{"formula": "stibnite Sb2S3", "sg": "Pnma", "case": "H on S's site, on the 4c site with 3 Sb neighbours at a mean 2.75 Å", "xc": "HSE06 hybrid DFT", "distance from the H atom to its nearest neighbour, Sb (charge +1) [Å]": 1.73, "displacement of the H atom from the lattice site (charge +1) [Å]": 0.83, "distance from the H atom to its nearest neighbour, Sb (charge -1) [Å]": 1.74, "displacement of the H atom from the lattice site (charge -1) [Å]": 1.18}